At the DFT (r2SCAN) level, delafossite AgInO2 (space group R-3m) shows a relative energy of the chalcopyrite phase of 240 meV per atom.